Calculated properties

## TiGeO4 (Pnc2), at the lattice parameters of SnGeO4
PBEsol results
remark: doubtful
hole mass (harmonic mean over directions): 1.894 m_e